DFT results

Within HSE06, a (110)-oriented surface of ordered Cs0.8K0.2Au [P4/mmm, No. 123] (8.8 Å slab) is found to have a calculated energy gap of 1.06 eV.